Formula  Case  Functional  Remark  Domain-wall energy [mJ/m²]  Barrier for rigid one-step wall motion, O staying in its cation tetrahedron [mJ/m²]
180° wall with an (110) wall plane in the polar o-phase (Pca2_1) of Hf₀.₅Zr₀.₅O₂  with the tetragonal pattern kept and the polar layers shifted by half a cell, cations ordered in planes that alternate along a  LDA on r²SCAN+rVV10 geometries  not checked against measurements  415.8  31.1